Calculated properties

Calculations on the gas-phase reaction e + Sn(SiH₃) → Sn⁺ + SiH₃ + 2e with r²SCAN-D4//ωB97X-D3(BJ) (remark: not checked against measurements) yield a thermodynamic threshold (T = 0 K) of 9.34 eV.

Calculations on the gas-phase reaction B(OMe)3 → BH(OMe)2 + HCHO with CCSD(T)//PBE0-D3(BJ) (remark: not checked against measurements) yield a ΔH(298 K) of reaction of 206.6 kJ/mol.

Calculations on the reaction HfCp2Cl2 → Hf(C5H5)2Cl* + Cl* (HfCp2Cl2 = dichlorobis(cyclopentadienyl)hafnium) at a full inhibitor layer of (dimethylamino)trimethylsilane (bound by SiMe3(NMe2) → SiC5H14N* + ½ H2; 2.0 per nm²), less one molecule per cell, on bare W(110) (1.48 nm² cell) with r²SCAN+rVV10 (remark: not checked against measurements) yield a reaction energy with the products still adsorbed, referenced to the separated reactants of -2.15 eV.

With HSE06 ΔSCF on r²SCAN+rVV10 geometries, we obtain for a surface Al atom (bonded to 3 O, and to Cl of the adsorbate; 0.1 Å below the adsorbate-free surface's top heavy atom) beside reacted HCl (split into Cl (on Al) and H (on O)) on clean surface of Al₂O₃ in the amorphous phase (coverage 0.90 per nm²) (remark: its lab check passed, but had no case like this; one small patch, and a learned potential made the glass; its calibration, in a metal, may not carry over; other products may be lower) a BE(Al 2p3/2) relative to E_vac of the surface prior to adsorption (single-line experimental calibration) of 79.90 eV.

With optB88-vdW//rev-vdW-DF2, we obtain for the step in which adsorbed Ir(CH₂CHCH₂)₂ and adsorbed H react to give adsorbed Ir(CH₂CHCH₂) and adsorbed CH₃CHCH₂ on Ir(111) (remark: the same calculation in rev-vdW-DF2 missed its lab check; the barrier may be far too high, as the path may not begin at the reactant's lowest pose) a ΔE‡ from the separately adsorbed reactants of 1.19 eV.

With HSE06 on r²SCAN+rVV10 geometries, we obtain for a slab model of the tetragonal HfO₂ (110) surface (P42/nmc, free-standing, 6 cation layers) (indexed on a 3.6 × 3.6 × 5.2 Å cell, bare, held to its symmetry) (remark: this method missed its lab check; keeps its phase only while its symmetry is held; the k-mesh can miss a band edge) an ionization energy from the bulk VBM averaged over both surfaces of 9.04 eV.

Calculations on the gas-phase reaction BMe2(NMe2) → BMe(NMe2) + Me with a collision-limit estimate on PBE0-D3(BJ) (remark: not checked against measurements) yield an upper-bound log10 k(p→∞) at 200 °C, with k in s⁻¹ of -26.8, an upper-bound log10 k(p→∞) at 300 °C, with k in s⁻¹ of -18.9 and an upper-bound log10 k(p→∞) at 400 °C, with k in s⁻¹ of -13.3.

With ωB97X-D3(BJ), we obtain for gaseous TeCl(OMe)⁻ (doublet, anion of: chloro(methoxo)tellurium) a ZPE of 1.120 eV, a smallest harmonic wavenumber of 36 cm-1 and a highest ν_harm of 3019 cm-1.

Calculations on an O atom (of a hydroxyl; neighbours In at 2.22 Å (which has 6 O), In at 2.25 Å (6 O), Zn at 2.32 Å (5 O); H at 0.976 Å; 0.98 Å from the defect) at interstitial H (charge +1; as a hydroxyl; nearest metals Zn at 2.3 Å, In at 2.7 Å, In at 2.7 Å, In at 2.8 Å and Zn at 3.0 Å) in InGaZnO₄ (amorphous, quench rate = 3 K/ps) (1 eV broadening, energy scale calibrated to ZnO's measured peak) with r²SCAN with a full core hole (remark: not checked against measurements; a learned potential made the glass) yield a σ_peak (O K-edge absorption, 1st of 2 peaks) of 1.29 Mb and a σ_abs at O K-edge peak 2 of 2 of 1.20 Mb.

Calculations on the recoil ejection of GeH2 from the surface of Si₀.₅Ge₀.₅(100)-(2×1):H surface (initially one H per dimer atom) with HCl added at a coverage of 2.4 nm⁻² (kick along the outward normal to the group GeH2 as a whole, which has 2 Ge-Ge bonds to the surface and whose Ge lies 3.11 Å below the highest atom, 1.22 nm² cell at 0 K) with r²SCAN+rVV10 on r²SCAN geometries (remark: not checked against measurements) yield a ΔE for removal of neutral GeH₂ to infinity (all atoms frozen) of 4.46 eV.

With r²SCAN+rVV10, we obtain for Ru adatom on free-standing graphene with a divacancy having 4 edge C atoms substituted by O (where it lands, in a periodic sheet of 70 atoms) a work function of the atom-bearing side of 4.05 eV.

With PBEsol at r²SCAN's lattice, we obtain for a vacancy of N next to interstitial H in wurtzite GaN [P63mc] (charge 0, Cs symmetry, local vibrational mode: the 3rd highest of 3, a bend or wag of H across its bonds to Ga and Ga) a harmonic vibrational frequency of 756 cm-1.

Calculations on the reaction N2H4* → 2 NH2* on Mo(110) precovered with 10.7 F per nm² (1.12 nm² cell) with RPBE//rev-vdW-DF2 (remark: not checked against measurements; the layer has a lower arrangement that the search missed) yield a reaction energy with each species adsorbed separately of -1.78 eV.

Calculations on the reaction PF2O* → PF2* + O* on Ru(0001) with rev-vdW-DF2 yield a d(O–P) at the transition state for the bond being cleaved of 2.05 Å, a ν‡ (magnitude of the imaginary frequency, fixed slab) of 344 cm-1, a net Bader charge of the adsorbate at the transition state of -0.73 e and a zero-point energy correction to the forward activation energy of -0.05 eV.

With PBEsol ΔSCF on r²SCAN+rVV10 geometries, we obtain for a C atom (in C4H11O3Si; bonded to 3 H and C; one of 2 alike) of the adsorbed product of the step O-Si(OEt)3* + H2O → O-Si(OH)(OEt)2* + EtOH (earlier: Si(OEt)4 binds at O-H and loses OEt as EtOH) on a-SiO₂ with OH coverage of 4.1 nm⁻² (coverage 0.69 per nm²) (remark: not checked against measurements; one small patch, and a learned potential made the glass; the surface is metastable, as it has a lower form; the product may have lower forms) a core-level C 1s binding-energy shift (relative to C bonded to 3 H and C in gaseous Si(OEt)4) of 0.03 eV.

With PBEsol ΔSCF on r²SCAN geometries, we obtain for a Zr atom (bonded to 6 O at 2.04 to 2.45 Å and 1 Pt at 2.81 Å; 2.8 Å into the amorphous ZrO2 from the electrode's outer plane) in a stack of amorphous ZrO2 between Pt(111) electrodes (remark: atoms' shifts narrowly missed their lab check; one small model of the interface; the oxide's binding energies are probably too high) a Zr 3d core-level shift relative to the free ZrF₄ molecule (solid BE from EF, molecular BE from E_vac) of -9.65 eV.

With r2SCAN, we obtain for a nearest-neighbor Be_In–Hᵢ pair in zincblende InP [F-43m, No. 216] (charge 0, C3v symmetry, atom: the defect's H, with 1 P as neighbours) (remark: further local modes may be missing) a largest wavenumber from the one-atom partial Hessian (rest of the lattice frozen) of 2293 cm-1, a second-highest vibrational wavenumber from the single-atom partial Hessian (all other atoms frozen) of 487 cm-1 and a single-atom vibrational frequency in the softest direction with all other atoms frozen of 483 cm-1.

With r²SCAN + T-matrix and Boltzmann transport, we obtain for Mo on Al's site in wurtzite AlN [P63mc] (charge +3, no free-carrier scattering, 1e20 defects/cm³, averaged over directions) (remark: this method missed its lab check on dopants that give free carriers; the defect's scattering is probably a little low) a lattice thermal conductivity κL at 300 K including only the force-constant perturbation of the defect of 204 W/(m K).

With rev-vdW-DF2, we obtain for Cl on Bi's site in free-standing monolayer BiOCl (remark: one charge is never the lowest in HSE06 (negative U); such values missed their lab check) a (+2/+1) double donor level above the valence band of 0.11 eV, a (+2/+1) double donor level below the conduction band of 2.64 eV, a (+2/+1) charge transition level relative to the vacuum level of -7.55 eV, a (+1/0) donor level above the valence band of 0.08 eV, a donor ionization energy (+1/0) of 2.67 eV and a (+1/0) charge transition level relative to the vacuum level of -7.58 eV.

Calculations on the first transition state in the aqueous cleavage of the Si-H bond of SiH-H on an edge of a ten-atom cage cut from silicon and capped with H, as on a (100) face (a cluster model of silicon) by F⁻ (3 further explicit waters, etchant at 1 mol/L, associative path; at this point: Si-F forms) with ωB97M-V/SMD//B3LYP-D4 yield a WBI(Si–H_leaving) of 0.93, a central Si atomic charge (IAO) of 0.42 e, a leaving-hydrogen IAO charge of -0.13 e and a Wiberg index of the developing Si···F bond of 0.16.

Calculations on a nearest-neighbor Al_Ti–N_O pair in anatase (TiO₂) (in its lowest form at each charge) with r2SCAN (remark: the supercell may bias an open shell's anisotropy; not checked against measurements) yield a minimum principal component of the elastic dipole tensor, charge state +1, Fermi level at the valence band maximum (positive for expansion) of 2.3 eV, a P2 (principal elastic dipole components ordered P1 ≤ P2 ≤ P3, positive = expansive), q = +1, EF = E_VBM of 12.1 eV and a maximum eigenvalue of the elastic dipole tensor Pij for q = +1 and EF = E_VBM (positive = expansive) of 13.5 eV.

With CCSD(T)//ωB97X-D3(BJ), we obtain for the gas-phase diatomic GeO dissociating to Ge + O (remark: not checked against measurements; an atom's spin-orbit lowering may be too small) a bond cleavage energy at 0 K of 6.79 eV.

Calculations on polar orthorhombic (Pca21) ZrO2 with N on 3.12% of the anion sites and compensating vacancies on 1.56% of the O sites ((111) film at +2% biaxial strain, Zr32O61N2 cell) with PBEsol (remark: not checked against measurements) yield an average low-frequency dielectric constant at constant strain of 28.9, an ε⊥ (static, normal to the film plane, fixed strain) of 28.3, a direction-averaged optical permittivity of 5.61, a κ along the long axis a (static, fixed strain) of 24.0, a static dielectric constant along b at fixed strain of 31.0 and a κ along the polar axis c (static, fixed strain) of 31.7.

Calculations on MnP-type PtSi(010) with one N adatom per surface cell (134 Å² surface cell) with LAK + Boltzmann transport (remark: the same calculation in r2SCAN missed its lab check on pure metals) yield a drift-momentum loss fraction 1 − p on electron scattering (specular = 0) of 0.714, an excess resistivity × film thickness per surface, thick-film limit, mean over current directions of 20.44 μΩ cm nm, an excess resistivity × film thickness per surface, thick-film limit, for current flow along [100] of 20.54 μΩ cm nm, an excess resistivity × film thickness per surface, thick-film limit, for current flow along [001] of 20.35 μΩ cm nm, a diffuse surface scattering cross section per defect of 52.7 Å² and a surface-defect resistivity increase times thickness, referred to the clean surface, per 1 nm⁻² of defects of 15.11 μΩ cm nm.

With HSE06-D3(BJ)//r²SCAN+rVV10, we obtain for the reaction N-BCl2* + NH3 + NH3 → N-BCl(NH2)* + NH3·HCl (co-reactant's ligand exchange; following N-H* + BCl3 → N-BCl2* + HCl; the grafted B is bonded to one NH of the surface) on β-Si3N4(0001) with 6.0 NH2 and 6.0 NH per nm² (1.50 nm² cell) (remark: not checked against measurements) an E_ads of both co-adsorbed molecules before reaction (negative if bound) of -1.36 eV and an energy of the adsorbed products relative to the separated reactants, before desorption of -1.51 eV.

With HSE06, we obtain for the point defect Nᵢ in wurtzite CdSe (remark: a lower state may be missing; spin-orbit coupling matters here, and is left out; this method missed its lab check) a (+1/0) donor level above the valence band of 0.90 eV and a donor ionization energy (+1/0) of 0.68 eV.

With r2SCAN, we obtain for the point defect Cr_Si in Si-I (net spin 2 μB at charge 0 and 3 μB at charge -1) (remark: may be a broken-symmetry spin state; one charge would lose its carrier to a band; such values missed their lab check) a lattice relaxation energy in charge state 0, starting from the relaxed structure of charge state -1 of 0.14 eV, a Huang–Rhys factor in charge state 0, starting from the geometry of charge state -1 of 8.7, an effective phonon energy at charge 0, 0/-1 configuration coordinate of 16 meV, a lattice relaxation energy in charge state -1, starting from the relaxed structure of charge state 0 of 0.09 eV, a Huang–Rhys factor in charge state -1, starting from the geometry of charge state 0 of 6.0 and an effective phonon energy at charge -1, 0/-1 configuration coordinate of 15 meV.

With r²SCAN with semicore states, we obtain for an O atom (bonded to 3 In and 1 Zn at 2.09 to 2.28 Å) in amorphous In-Ga-Zn oxide (In:Ga:Zn = 4:1:1) (defect-free, quenched sample 4) (remark: such values missed their lab check; a learned potential made the glass) a ¹⁷O quadrupole coupling C_Q (eQV_zz/h) of 1.44 MHz.

With harmonic transition-state theory on optB88-vdW//rev-vdW-DF2, we obtain for the reaction Al(CH3CH(CH2)CH3)3F* → Al(CH3CH(CH2)CH3)2F* + CH3CH(CH2)CH3* on Al-terminated Al3Ta(110) (remark: the same calculation in rev-vdW-DF2 missed its lab check on barriers; the barrier may be too low, as DFT didn't follow the whole path) a log₁₀ of the forward rate constant kf (s⁻¹) at 200 °C of 5.2, a log₁₀ of the forward rate constant kf (s⁻¹) at 300 °C of 6.5, a log₁₀ of the forward rate constant kf (s⁻¹) at 400 °C of 7.4 and a lg(k_rev/s⁻¹) at 300 °C, site-normalised, unit coverages of 4.6.

Calculations on a cubic-derived (Fm-3m) ZrO₂ (100) film with 5 layers of metal ions and vacuum on both sides (bare, held to its symmetry) with r²SCAN+rVV10 (remark: not checked against measurements; keeps its phase only while its symmetry is held) yield a d_1,2 (cation layers numbered from the surface, mean of both surfaces) of 2.615 Å and a d_2,3 (cation layers numbered from the surface, mean of both surfaces) of 2.561 Å.

Calculations on SiCl₂F(ads) → SiClF(ads) + Cl(ads) on NiSi(111) with mixed Ni/Si termination with rev-vdW-DF2 (remark: not checked against measurements) yield a reaction energy with each species adsorbed separately of -0.55 eV.

Calculations on F_O in amorphous Ga-Zn oxide (Ga:Zn = 1:1) (at an O site originally bonded to Ga at 1.92 Å, Ga at 1.96 Å, Zn at 2.00 Å, Zn at 2.21 Å) with HSE06 (relaxed in HSE06) (remark: a learned potential made the glass; not checked against measurements; one site in one model) yield a ΔE for filling V_O with ½F₂ (q = 0 → +1, EF = E_CBM, negative if favorable) of -4.53 eV and a ΔE for filling V_O with ½F₂ (q = +2 → +1, EF = E_CBM, negative if favorable) of -5.43 eV.